Calculated properties

[GGA-PBEsol] SrRh4P3 in P4/mmm, neutral Rh vacancy, 32-atom cell, from the pure elements: formation energy E_f = 2.11 eV
[r2SCAN+D4] Ga2TeSe in #187, neutral vacancy on the Ga sublattice (VGa) (next to 1 Ga and 3 Se), pure-element reservoirs, 32-atom supercell (remark: doubtful: it includes the strain energy of another functional's geometry): formation energy E_f = 2.72 eV
[PET-OMat-S (machine-learned potential)] Rb2PtBr2I4 in #139, neutral native Br interstitial (Br(i)), pure-element reservoirs, 36-atom supercell: formation energy E_f = 0.33 eV
[r²SCAN] TaWMoSi6 in #107, neutral vacancy on the Si sublattice (VSi) (next to 4 Mo, 5 Si and 1 W), pure-element reservoirs, 36-atom supercell (remark: doubtful): formation energy E_f = 3.02 eV
[r²SCAN] InAl7P6As2 in Cm, neutral In-on-Al antisite (site 2 of 7), 32-atom cell, from the pure elements: formation energy E_f = 0.75 eV
[GGA-PBEsol] Ga4PAs2Sb in #111, neutral interstitial O (O(i)), pure-element reservoirs, 32-atom supercell: formation energy E_f = -1.72 eV
[OFR2] Ta2MoN3 in Pmc21, neutral N vacancy (next to 5 Ta), 24-atom cell, from the pure elements (remark: doubtful: it includes the strain energy of another functional's geometry): formation energy E_f = 3.45 eV
[r2SCAN+SOC] Y8ZnTe4Se3 in #166, neutral vacancy on the Te sublattice (VTe) (site 1 of 2), pure-element reservoirs, 32-atom supercell (remark: doubtful: it includes the strain energy of another functional's geometry): formation energy E_f = 4.24 eV
[HSE] In4AlP2As3 in Imm2, neutral P vacancy (next to 4 In), 30-atom cell, from the pure elements (remark: doubtful: it includes the strain energy of another functional's geometry): formation energy E_f = 3.06 eV
[HSE] Ca2YAl9 in #166, neutral Ca antisite on the Al site (CaAl) (site 2 of 3), pure-element reservoirs, 48-atom supercell (remark: doubtful: it includes the strain energy of another functional's geometry): formation energy E_f = 1.22 eV
[HSE] Cd5Zn2S6Se in #160, neutral Zn antisite on the Cd site (ZnCd) (site 3 of 5), pure-element reservoirs, 42-atom supercell (remark: doubtful: it includes the strain energy of another functional's geometry): formation energy E_f = -0.36 eV
[AM05] La8PtGe5 in #82, neutral vacancy on the La sublattice (VLa) (9-fold site), pure-element reservoirs, 28-atom supercell (remark: doubtful: it includes the strain energy of another functional's geometry): formation energy E_f = 3.05 eV
[WC] yttrium orthoniobate (YNbO4) in #13, neutral native Nb interstitial (Nb(i)), pure-element reservoirs, 24-atom supercell (remark: doubtful: it includes the strain energy of another functional's geometry): formation energy E_f = 2.49 eV
[PET-OMat-S (machine-learned potential)] Hf3TiC2N2 in #123, neutral C antisite on the N site (CN), pure-element reservoirs, 32-atom supercell: formation energy E_f = 1.62 eV
[r²SCAN] Al2AsSb in #166, neutral vacancy on the Al sublattice (VAl), pure-element reservoirs, 28-atom supercell: formation energy E_f = 0.33 eV
[HSE] Al5Ge in #65, neutral Ge antisite on the Al site (GeAl) (site 1 of 3), supercell of 36 atoms, under aluminum-rich conditions (remark: doubtful: it includes the strain energy of another functional's geometry): formation energy E_f = -0.05 eV
[r²SCAN] trizirconium tetranitride (Zr3N4) in #166, neutral vacancy on the Zr sublattice (VZr) (6-fold site), supercell of 28 atoms, under nitrogen-rich conditions (remark: doubtful): formation energy E_f = 6.81 eV
[GGA-PBEsol] Ta3Ir5 in Cmmm, neutral Ir vacancy (site 1 of 3), 32-atom cell, Ir-rich: formation energy E_f = 2.66 eV
[TM] HfZrTi3N5 in #160, neutral interstitial H (H(i)), pure-element reservoirs, 40-atom supercell (remark: doubtful: it includes the strain energy of another functional's geometry): formation energy E_f = 1.55 eV
[BEEF-vdW] Nb6Si5 in #15, neutral vacancy on the Si sublattice (VSi) (next to 8 Nb and 2 Si), supercell of 44 atoms, under silicon-rich conditions (remark: doubtful: it includes the strain energy of another functional's geometry): formation energy E_f = 2.74 eV
[SCAN+rVV10] Rh2AgSe4 in #141, neutral Ag antisite on the Rh site (AgRh), pure-element reservoirs, 28-atom supercell (remark: doubtful: it includes the strain energy of another functional's geometry): formation energy E_f = 1.78 eV
[SevenNet-0 (machine-learned potential)] Zr3Co4Ge2Si2 in #71, neutral vacancy on the Si sublattice (VSi), pure-element reservoirs, 33-atom supercell: formation energy E_f = 3.20 eV
[HSE] SnGe3 in #160, neutral Ge antisite on the Sn site (GeSn) (site 1 of 2), supercell of 32 atoms, under germanium-rich conditions (remark: doubtful: it includes the strain energy of another functional's geometry): formation energy E_f = 0.13 eV
[DFT-LDA] InGa2Al2N5 in #44, neutral In antisite on the Al site (InAl), pure-element reservoirs, 30-atom supercell (remark: doubtful: it includes the strain energy of another functional's geometry): formation energy E_f = 3.43 eV